Calculated properties

According to r2SCAN meta-GGA, LiThPdGe2 in I-4m2, tetragonal has a ⟨V_Bader⟩(Li) of 3.2 Å3, a ⟨V_Bader⟩(Th) of 23.6 Å3, a ⟨V_Bader⟩(Pd) of 21.9 Å3 and a ⟨V_Bader⟩(Ge) of 22.2 Å3. At the r2SCAN meta-GGA level, Cu2InSe3 in Cc, monoclinic shows a ⟨V_Bader⟩(Cu) of 14.9 Å3, a ⟨V_Bader⟩(In) of 20.9 Å3 and a ⟨V_Bader⟩(Se) of 29.0 Å3. According to r2SCAN meta-GGA, TiPdCu4 in F-43m, cubic has a ⟨V_Bader⟩(Ti) of 10.4 Å3, a ⟨V_Bader⟩(Pd) of 17.9 Å3 and a ⟨V_Bader⟩(Cu) of 12.0 Å3. At the r2SCAN meta-GGA level, Ca2PtN2 in I4/mmm, tetragonal shows a ⟨V_Bader⟩(Ca) of 12.3 Å3, a ⟨V_Bader⟩(Pt) of 24.3 Å3 and a ⟨V_Bader⟩(N) of 15.7 Å3. At the r2SCAN meta-GGA level, PbTeO4 in C2/c, monoclinic shows a ⟨V_Bader⟩(Pb) of 20.5 Å3, a ⟨V_Bader⟩(Te) of 8.7 Å3 and a ⟨V_Bader⟩(O) of 12.9 Å3. At the r2SCAN meta-GGA level, TlAu(IO3)4 in C2, monoclinic shows a ⟨V_Bader⟩(Tl) of 28.6 Å3, a ⟨V_Bader⟩(Au) of 19.2 Å3, a ⟨V_Bader⟩(I) of 16.9 Å3 and a ⟨V_Bader⟩(O) of 15.4 Å3. According to r2SCAN meta-GGA, Rb4PbO3 in Pbca, orthorhombic has a ⟨V_Bader⟩(Rb) of 27.2 Å3, a ⟨V_Bader⟩(Pb) of 33.5 Å3 and a ⟨V_Bader⟩(O) of 19.3 Å3. At the r2SCAN+rVV10 level, Cs2LiTlBr5 in Cmc2_1, orthorhombic shows a ⟨V_Bader⟩(Cs) of 38.1 Å3, a ⟨V_Bader⟩(Li) of 4.9 Å3, a ⟨V_Bader⟩(Tl) of 26.5 Å3 and a ⟨V_Bader⟩(Br) of 43.2 Å3. At the r2SCAN meta-GGA level, V5MoAl2 in I4/mmm shows a ⟨V_Bader⟩(V) of 12.8 Å3, a ⟨V_Bader⟩(Mo) of 19.2 Å3 and a ⟨V_Bader⟩(Al) of 15.4 Å3. At the r2SCAN meta-GGA level, SrGa2O4 in P2_1/c, monoclinic shows a ⟨V_Bader⟩(Sr) of 17.6 Å3, a ⟨V_Bader⟩(Ga) of 8.9 Å3 and a ⟨V_Bader⟩(O) of 15.9 Å3. According to r2SCAN meta-GGA, YCo6As4 in P-6m2, hexagonal has a ⟨V_Bader⟩(Y) of 13.7 Å3, a ⟨V_Bader⟩(Co) of 11.3 Å3 and a ⟨V_Bader⟩(As) of 16.2 Å3. At the r2SCAN meta-GGA level, Y3MgO in Pm-3m, cubic shows a ⟨V_Bader⟩(Y) of 23.6 Å3, a ⟨V_Bader⟩(Mg) of 28.7 Å3 and a ⟨V_Bader⟩(O) of 13.5 Å3. At the r2SCAN meta-GGA level, Na4SrHg3F12 in Im-3 shows a ⟨V_Bader⟩(Na) of 7.2 Å3, a ⟨V_Bader⟩(Sr) of 17.3 Å3, a ⟨V_Bader⟩(Hg) of 20.8 Å3 and a ⟨V_Bader⟩(F) of 14.5 Å3. According to r2SCAN meta-GGA, TiRhPt6 in P4/mmm, tetragonal has a ⟨V_Bader⟩(Ti) of 8.7 Å3, a ⟨V_Bader⟩(Rh) of 13.6 Å3 and a ⟨V_Bader⟩(Pt) of 16.3 Å3. At the r2SCAN meta-GGA level, orthorhombic SrNbO3 shows a ⟨V_Bader⟩(Sr) of 16.3 Å3, a ⟨V_Bader⟩(Nb) of 9.8 Å3 and a ⟨V_Bader⟩(O) of 13.1 Å3. At the r2SCAN meta-GGA level, La2MgNi16 in R3m, rhombohedral shows a ⟨V_Bader⟩(La) of 19.1 Å3, a ⟨V_Bader⟩(Mg) of 5.0 Å3 and a ⟨V_Bader⟩(Ni) of 12.7 Å3. According to r2SCAN meta-GGA, RbNiVS3 in P2_1/m, monoclinic has a ⟨V_Bader⟩(Rb) of 26.4 Å3, a ⟨V_Bader⟩(Ni) of 11.4 Å3, a ⟨V_Bader⟩(V) of 9.3 Å3 and a ⟨V_Bader⟩(S) of 25.7 Å3. According to r2SCAN meta-GGA, V3Zn in Cmmm, orthorhombic has a ⟨V_Bader⟩(V) of 12.9 Å3 and a ⟨V_Bader⟩(Zn) of 14.9 Å3. At the r2SCAN meta-GGA level, Ti5Ni4In in P4/m, tetragonal shows a ⟨V_Bader⟩(Ti) of 11.1 Å3, a ⟨V_Bader⟩(Ni) of 17.3 Å3 and a ⟨V_Bader⟩(In) of 20.6 Å3. At the r2SCAN meta-GGA level, Sc2Cu2Zn in Immm, orthorhombic shows a ⟨V_Bader⟩(Sc) of 12.1 Å3, a ⟨V_Bader⟩(Cu) of 19.7 Å3 and a ⟨V_Bader⟩(Zn) of 19.6 Å3. At the r2SCAN meta-GGA level, Y6NiAl2 in P-62m, hexagonal shows a ⟨V_Bader⟩(Y) of 21.0 Å3, a ⟨V_Bader⟩(Ni) of 33.6 Å3 and a ⟨V_Bader⟩(Al) of 39.9 Å3. According to r2SCAN+U, Ra2V3HP6O22 in P-1, triclinic has a ⟨V_Bader⟩(Ra) of 28.8 Å3, a ⟨V_Bader⟩(V) of 7.9 Å3, a ⟨V_Bader⟩(H) of 1.0 Å3, a ⟨V_Bader⟩(P) of 2.8 Å3 and a ⟨V_Bader⟩(O) of 15.6 Å3. According to r2SCAN meta-GGA, PbLa2F8 in C2/m, monoclinic has a ⟨V_Bader⟩(Pb) of 20.0 Å3, a ⟨V_Bader⟩(La) of 17.1 Å3 and a ⟨V_Bader⟩(F) of 13.1 Å3. According to r2SCAN+rVV10, C6H4Cl2N2NiO in P2/c, monoclinic has a ⟨V_Bader⟩(Ni) of 9.6 Å3, a ⟨V_Bader⟩(C) of 10.0 Å3, a ⟨V_Bader⟩(O) of 11.7 Å3, a ⟨V_Bader⟩(N) of 10.8 Å3, a ⟨V_Bader⟩(H) of 5.7 Å3 and a ⟨V_Bader⟩(Cl) of 27.8 Å3. At the r2SCAN meta-GGA level, MgRh6Ge3P in P-6m2, hexagonal shows a ⟨V_Bader⟩(Mg) of 6.5 Å3, a ⟨V_Bader⟩(Rh) of 16.5 Å3, a ⟨V_Bader⟩(Ge) of 14.7 Å3 and a ⟨V_Bader⟩(P) of 11.7 Å3. At the r2SCAN meta-GGA level, Ag3ClF4 in Cc, monoclinic shows a ⟨V_Bader⟩(Ag) of 17.5 Å3, a ⟨V_Bader⟩(Cl) of 25.7 Å3 and a ⟨V_Bader⟩(F) of 14.2 Å3. At the r2SCAN+rVV10 level, NICl in P21/c shows a ⟨V_Bader⟩(N) of 19.0 Å3, a ⟨V_Bader⟩(I) of 40.8 Å3 and a ⟨V_Bader⟩(Cl) of 29.0 Å3. At the r2SCAN meta-GGA level, MgNi2Ga in Fm-3m, cubic shows a ⟨V_Bader⟩(Mg) of 4.9 Å3, a ⟨V_Bader⟩(Ni) of 15.3 Å3 and a ⟨V_Bader⟩(Ga) of 14.5 Å3. According to r2SCAN+U, Cu2RhF6 in Pnnm has a ⟨V_Bader⟩(Cu) of 10.8 Å3, a ⟨V_Bader⟩(Rh) of 12.4 Å3 and a ⟨V_Bader⟩(F) of 13.5 Å3. According to r2SCAN meta-GGA, LaBe13 in Fm-3c, cubic has a ⟨V_Bader⟩(La) of 20.0 Å3 and a ⟨V_Bader⟩(Be) of 9.3 Å3. At the r2SCAN meta-GGA level, ordered PdSn0.75Si0.25 in Pm, monoclinic shows a ⟨V_Bader⟩(Pd) of 18.7 Å3, a ⟨V_Bader⟩(Sn) of 19.3 Å3 and a ⟨V_Bader⟩(Si) of 14.3 Å3. According to r2SCAN+U, InVF6 in P-31c, trigonal has a ⟨V_Bader⟩(In) of 11.2 Å3, a ⟨V_Bader⟩(V) of 7.7 Å3 and a ⟨V_Bader⟩(F) of 14.3 Å3.